When the W-Ir-Cu compound WIrCu (P4/nmm) is calculated with PBEsol, the elastic modulus C33 is 309.1 GPa, the elastic modulus C44 is 124.5 GPa, the orientationally averaged unscreened plasma frequency is 5.877 eV, the intraband plasma frequency ω_p (E ∥ ab) is 6.553 eV, the unscreened plasma frequency along c is 4.211 eV and the bulk resistivity × MFP, directional mean is 7.726 10⁻¹⁶ Ω m².